Simulation summary

r²SCAN predicts that V<sub>2</sub>NiPd<sub>5</sub> in I4/mmm (remark: doubtful) has an electronic DOS in a window of about ±0.4 eV centered on the Fermi energy of 0.932 states/eV per atom, a near-E<sub>F</sub> spin polarization of 72.79 %, a frequency of the highest optical mode at Γ in the computed cell of 257.3 cm^-1, a maximum spin magnetic moment on a single atom of 1.788 Bohr magnetons and an energy of mixing ΔE<sub>mix</sub> (reference states: VPd<sub>3</sub> and VNi<sub>3</sub>, both in space group Pm-3m) of 26.70 meV/atom. SCAN+rVV10 gives Ca<sub>2</sub>Co<sub>4</sub>Si<sub>2</sub>GeSb in Amm2 an electronic DOS in a window of about ±0.4 eV centered on the Fermi energy of 0.491 states/eV per atom. BEEF-vdW gives Pb<sub>4</sub>Zn<sub>2</sub>Se<sub>5</sub>Te in P-3m1 an electronic DOS in a window of about ±0.4 eV centered on the Fermi energy of 0.083 states/eV per atom. PBEsol predicts that VRh<sub>3</sub> in R-3m has an electronic DOS in a window of about ±0.4 eV centered on the Fermi energy of 0.743 states/eV per atom and a frequency of the highest optical mode at Γ in the computed cell of 281.4 cm^-1. PBEsol gives SnGe2 in C2/m an electronic DOS in a window of about ±0.4 eV centered on the Fermi energy of 0.114 states/eV per atom. r²SCAN gives Al<sub>3</sub>Co<sub>4</sub>Si<sub>4</sub> in I-43m an electronic DOS in a window of about ±0.4 eV centered on the Fermi energy of 0.333 states/eV per atom. r2SCAN+SOC gives Zr<sub>3</sub>ZnIn<sub>2</sub> in P4/mmm an electronic DOS in a window of about ±0.4 eV centered on the Fermi energy of 0.680 states/eV per atom. rVV10 gives Re<sub>2</sub>STe<sub>3</sub> in P-3m1 an electronic DOS in a window of about ±0.4 eV centered on the Fermi energy of 0.949 states/eV per atom. optPBE-vdW gives MgHfIr<sub>2</sub> in Immm an electronic DOS in a window of about ±0.4 eV centered on the Fermi energy of 0.268 states/eV per atom. HSE06 predicts that La<sub>4</sub>Pt<sub>4</sub>SbP<sub>3</sub> in Imm2 (at the lattice parameters of La<sub>4</sub>Pt<sub>4</sub>SbAs<sub>3</sub>) has an electronic DOS in a window of about ±0.4 eV centered on the Fermi energy of 0.274 states/eV per atom. r2SCAN-L gives La<sub>6</sub>N<sub>4</sub>SeS in C2/m an electronic DOS in a window of about ±0.4 eV centered on the Fermi energy of 0.261 states/eV per atom. HSE06 predicts that ZrSc<sub>2</sub>Fe<sub>3</sub>Pt<sub>6</sub> in C2/m has an electronic DOS in a window of about ±0.4 eV centered on the Fermi energy of 0.265 states/eV per atom, a near-E<sub>F</sub> spin polarization of -35.19 %, a maximum spin magnetic moment on a single atom of 3.281 Bohr magnetons and an energy of mixing ΔE<sub>mix</sub> (reference states: ScFePt<sub>2</sub> and ZrFePt<sub>2</sub>, both in space group P4/mmm) of -9.454 meV/atom.